First-principles data

[HSE] CdAlSbTe (R3m, no. 160): magnetic moment per atom = 0.0 Bohr magnetons per atom
[r2SCAN, intrinsic part, bands filled at 300 K] Ta3Nb (Pm-3n): σSH (r2SCAN) = -111 ħ/e S/cm, collinear spin Hall conductivity from r2SCAN with spins parallel to the spin current = 0 ħ/e S/cm
[r²SCAN] Lu3ZrN4 (C2/m, no. 12): density = 10.86 g/cm^3, energy above the convex hull of competing phases = -1 meV per atom, cohesive energy (E_coh) = 6.79 eV atom⁻¹, DOS at EF = 0.14 per eV per atom
[r²SCAN] NaCuSiS3 (Cc, no. 9): electronic part of the relative permittivity (εel) = 5.50, lowest optical phonon frequency at Γ = 59 cm^-1, top of the phonon spectrum at Γ with the LO–TO correction applied = 611 cm^-1
[phonons alone in r2SCAN, at 300 K] KNaTaWO6 (R-3m, no. 166): electron mean free path λ at 300 K (r2SCAN) = 11.8 nm
[a learned potential, quasi-harmonic to first order, on a structure that the potential relaxed and DFT didn't] dilithium peroxide (C2/m, no. 12): average linear thermal expansion coefficient at 300 K (machine-learning potential) = 18.8 ×10⁻⁶ K⁻¹, MLIP-predicted mode-averaged Gruneisen parameter at T = 300 K = 1.11, thermal pressure coefficient at 300 K from a machine-learning potential = 3.76 MPa/K
[a learned potential, on a structure that the potential relaxed and DFT didn't] NbW8Bi (P4/nmm): MLIP-relaxed volume (no DFT relaxation) = 17.45 Å³ per atom, MLIP formation energy (MLIP-relaxed structure, no DFT relaxation) = 0.030 eV atom⁻¹, MLIP energy above competing phases (MLIP-relaxed structure, no DFT relaxation) = 57 meV per atom
[r²SCAN] thallium iodate (R3m, no. 160): atomic volume = 19 Å³ per atom
[r²SCAN] chromium(II) telluride (P6_3/mmc, no. 194): atomic volume = 24 Å³ per atom
[HSE] magnesium dihydride (Cmce, no. 64): computed lowest direct bandgap = 5.04 eV
[r²SCAN] Ta4MoReN4 (Cmmm, no. 65): bulk modulus B0 = 345 GPa
[r²SCAN] CdIn (I4_1md, no. 109): magnetic moment per atom = 0.0 Bohr magnetons per atom